Computed values

* YCuOSe [#129]: DFT (LDA) formation energy -2.18 eV atom⁻¹